According to r2SCAN on r2SCAN+rVV10 geometries, a surface Ir atom (bonded to 9 Ir, and to S of the adsorbate; 1.0 Å below the adsorbate-free surface's top heavy atom) beside intact adsorbed SOCl2 on Ir(111) with one fcc-bound O atom per four top-layer Ir atoms (2×2 periodicity) (coverage 0.98 per nm²) (remark: at best metastable, as a reacted form is lower) has a Bader effective charge of iridium in the ground state of -0.03 e and a Bader charge of Ir with the core hole (hole charge included) of -0.18 e.